Simulation summary

* α-cristobalite SiO2(101) with 4.9 Q³ silanols/nm², O atom (in C3H9O5Si; bonded to O and C) of the adsorbed product of the step O-SiMe(OMe)2* + O3 → O-Si(OMe)2(OOOMe)* (earlier: SiMe(OMe)3 binds at O-H and loses OMe as MeOH), coverage 0.61 per nm²: r²SCAN on r²SCAN+rVV10 geometries (remark: the product may have lower forms; less sure, as electrons probably drifted into a level that the hole pulls down) Bader charge of O (with the core hole, counting its charge) -0.26 e, adsorbate's gain of Bader electrons with the core hole (which overstates the charge transfer) 0.07
* monoclinic HfO2(-111) hydroxylated to 2.3 bridged and 2.3 terminal OH groups/nm², O atom (in C6H15O3Ti; bonded to C and Ti, and to Hf of the surface) of the adsorbed product of the step O-Ti(OiPr)3* + H2O → O-Ti(OH)(OiPr)2* + iPrOH (earlier: Ti(OiPr)4 binds at O-H and loses OiPr as iPrOH), coverage 0.76 per nm²: r²SCAN on r²SCAN+rVV10 geometries (remark: the product may have lower forms) Bader charge of O (ground state) -1.21 e, Bader charge of O (with the core hole, counting its charge) -0.73 e, adsorbate's gain of Bader electrons with the core hole (which overstates the charge transfer) 0.24